* α-cristobalite SiO2(101) with 4.9 single silanols per nm², C atom (in C16H36MgN4; bonded to 2 N and C; one of 2 alike) of reacted bis(N,N'-diisopropylacetamidinato)magnesium (turned into C16H36MgN4 (with H2 from the slab, on O)), coverage 0.61 per nm²: PBEsol ΔSCF on r2SCAN+rVV10 geometries (remark: its lab check passed, but had no case like this; other products may be lower) core-level C 1s binding energy (from the vacuum level of the adsorbate-free surface, calibrated to one measured line) 292.97 eV
* H/Ru(0001) (1 ML, fcc hollow), C atom (in C9H24NO3Si, which has no bond to the surface; bonded to 2 H, O and C; 4.1 Å above the adsorbate-free surface's top heavy atom; one of 2 alike) of reacted (3-aminopropyl)triethoxysilane (turned into C9H24NO3Si (with H from the slab, with no bond to the surface)), adsorbate coverage of 0.63 per nm²: PBEsol ΔSCF on r2SCAN+rVV10 geometries (remark: its lab check passed, but had no case like this; other products may be lower; the hole is probably overscreened in this small cell) core-level C 1s binding energy (from the Fermi level, calibrated to one measured line) 287.09 eV